Simulation summary

formula  space group  theory  result
C3H6MnN4O4  Pca21  r2SCAN+rVV10  VB1–VB2 splitting in the spin channel of the VBM 0.00 eV
Cu₂PtBr₆  R3̄, No. 148  r2SCAN+rVV10  convex hull distance ΔE_hull 8 meV atom⁻¹; cohesive energy 2.96 eV atom⁻¹; ρ_calc 5.98 g/cm3; ΔE_f with SOC -0.367 eV atom⁻¹